Computed values

Ga4Au3IrLa2 in #21, Cu incorporated on the Au sublattice (5-fold site), on 1 of 9 sublattice sites / PBEsol / density of states within about 0.4 eV of the Fermi energy 0.570 states/eV per atom